First-principles data

At the r2SCAN+SOC level, GaAgTe₂ (space group I-42d) (remark: The undoped crystal's own electrons and holes change the coefficient by 10 μV/K or more up to 10¹⁸ per cm³ at 900 K, and the second set's often at heavier doping and lower temperature too. Those values hang on the gap, and on giving electrons and holes the same relaxation time. r2SCAN usually makes a gap too narrow. HSE06 gives these bands a gap of 1.05 eV) shows an undoped conductivity σ divided by scattering time τ at 600 K of 0.0053 ×10¹⁸ per Ω m s and an undoped conductivity σ divided by scattering time τ at 900 K of 0.074 ×10¹⁸ per Ω m s.
At the HSE06+SOC level, electrons in delafossite TaCuN₂ shows a thermoelectric power (TEP) at room temperature with doping of 1e+18 per cubic centimetre of -585 μV/K, a thermoelectric power (TEP) at room temperature with doping of 1e+19 per cubic centimetre of -389 μV/K, a thermoelectric power (TEP) at room temperature with doping of 1e+20 per cubic centimetre of -204 μV/K and a thermoelectric power (TEP) at room temperature with doping of 1e+21 per cubic centimetre of -56 μV/K.
At the r2SCAN+SOC level, DyLiGe (space group P-62m) (remark: The undoped crystal's own electrons and holes change the coefficient by 10 μV/K or more up to 10²⁰ per cm³ at 300 K, up to 10²⁰ at 600 K and up to 10²¹ at 900 K, and the second set's often at heavier doping and lower temperature too. Those values, of which some even have their sign reversed, hang on the overlap, and on giving electrons and holes the same relaxation time. r2SCAN can close a real gap. In the DFT code and without spin-orbit coupling, HSE06 gives these bands no gap) shows a σa/τ (undoped, 300 K) of 5.1 ×10¹⁸ per Ω m s, a σa/τ (undoped, 600 K) of 7.2 ×10¹⁸ per Ω m s, a σa/τ (undoped, 900 K) of 9.3 ×10¹⁸ per Ω m s, an intrinsic electrical conductivity in the c direction divided by the relaxation time at room temperature of 23 ×10¹⁸ per Ω m s, an intrinsic electrical conductivity in the c direction divided by the relaxation time at 600 K of 35 ×10¹⁸ per Ω m s and an intrinsic electrical conductivity in the c direction divided by the relaxation time at 900 K of 48 ×10¹⁸ per Ω m s.
At the r2SCAN+U level, NiCoFeO4 (space group Imma) shows a highest phonon frequency ω_max of 721 1/cm, a highest zone-centre LO frequency of 721 1/cm, an average phonon frequency of 395 1/cm, a first-moment Debye temperature of 757 K, a widest phononic band gap of 0 1/cm and an E_ZPE of 73.4 meV per atom.
At the r²SCAN level, DyBa₂SbO₆ (space group Fm-3m) shows an average energy of the polar longitudinal-optic modes of 55 meV.
At the r²SCAN level, Pd₄BaB (space group Pnma) shows a plasma frequency of 2.8 eV, an rms Fermi velocity of 0.48 ×10⁶ m/s, a total DOS at the Fermi level (both spins) of 0.23 per eV per atom, an electron-phonon coupling strength of 0.18, a transport electron-phonon coupling constant of 0.18 and a λtr-weighted median phonon energy of 12 meV.
At the r2SCAN+U level, Sr10FeRu4O20 (space group I4/m) (at 300 K) shows a lattice thermal conductivity along the a axis within a single 100 nm grain of 2.7 W m⁻¹ K⁻¹, a lattice thermal conductivity κL of an individual 100 nm crystallite along the b axis of 2.7 W m⁻¹ K⁻¹ and a lattice thermal conductivity κL of an individual 100 nm crystallite along the c axis of 2.2 W m⁻¹ K⁻¹.
According to GGA-PBEsol, Fe2Co3 (space group I4/mmm) has a resistivity ρ at 300 K of 2.5 micro-ohm cm.